Simulation summary

r2SCAN meta-GGA gives Y4Ag2AuAl (No. 166) (remark: metallic, and in good metals electrons carry most of the heat) a K/G of 2.67, a speed of longitudinal sound waves of 4.05 km s⁻¹, a transverse wave speed cT of 2.02 km s⁻¹, a vm of 2.27 km s⁻¹, a ΘD of 235 K and a glass limit of κ_lat of 0.55 W/(m·K).
r2SCAN meta-GGA predicts that FeRh8 (No. 139) (remark: metallic, and in good metals electrons carry most of the heat) has a K/G of 1.87, a speed of longitudinal sound waves of 6.15 km s⁻¹, a transverse wave speed cT of 3.44 km s⁻¹, a vm of 3.82 km s⁻¹, a ΘD of 477 K and a glass limit of κ_lat of 1.3 W/(m·K).
r²SCAN+U gives BaNi(SO4)2 (No. 12) a K/G of 1.80, a speed of longitudinal sound waves of 5.04 km s⁻¹, a transverse wave speed cT of 2.85 km s⁻¹, a vm of 3.17 km s⁻¹, a ΘD of 394 K and a glass limit of κ_lat of 1.0 W/(m·K).
r2SCAN meta-GGA predicts that TaNb4Zn (No. 123) (remark: metallic, and in good metals electrons carry most of the heat) has a K/G of 3.61, a speed of longitudinal sound waves of 4.89 km s⁻¹, a transverse wave speed cT of 2.20 km s⁻¹, a vm of 2.48 km s⁻¹, a ΘD of 285 K and a glass limit of κ_lat of 0.77 W/(m·K).
r2SCAN meta-GGA gives Ba2Cu2In (No. 65) (remark: metallic, and in good metals electrons carry most of the heat) a K/G of 1.78, a speed of longitudinal sound waves of 2.94 km s⁻¹, a transverse wave speed cT of 1.67 km s⁻¹, a vm of 1.85 km s⁻¹, a ΘD of 178 K and a glass limit of κ_lat of 0.36 W/(m·K).
r2SCAN meta-GGA predicts that Sc2Rh3Zn (No. 164) (remark: metallic, and in good metals electrons carry most of the heat) has a K/G of 2.40, a speed of longitudinal sound waves of 5.46 km s⁻¹, a transverse wave speed cT of 2.83 km s⁻¹, a vm of 3.17 km s⁻¹, a ΘD of 380 K and a glass limit of κ_lat of 1.0 W/(m·K).
r2SCAN meta-GGA gives Fe4AlGe (No. 26) (remark: metallic, and in good metals electrons carry most of the heat) a K/G of 2.25, a speed of longitudinal sound waves of 5.75 km s⁻¹, a transverse wave speed cT of 3.04 km s⁻¹, a vm of 3.40 km s⁻¹, a ΘD of 437 K and a glass limit of κ_lat of 1.2 W/(m·K).
r2SCAN meta-GGA gives Mn2Ti3S8 (C2/m) a K/G of 1.89, a speed of longitudinal sound waves of 5.39 km s⁻¹, a transverse wave speed cT of 3.01 km s⁻¹, a vm of 3.35 km s⁻¹, a ΘD of 373 K and a glass limit of κ_lat of 0.89 W/(m·K).